First-principles data

hcp Re, (0001) in-plane biaxial strain of +2.4%, no out-of-plane cell relaxation by PBE => average DOS within approximately ±0.2 eV of the Fermi level 0.921 states/eV per atom, strain energy per atom 44.46 meV/atom, mean in-plane stress σ∥ (positive = tensile) 18.32 GPa